Cu₄As [I4/m], (100) surface, film thickness 8.7 Å by PBEsol → work function Φ 4.5 eV
Ti8Zn [I4/mmm], (001) surface, 5.9 Å film by PBEsol → work function Φ 3.9 eV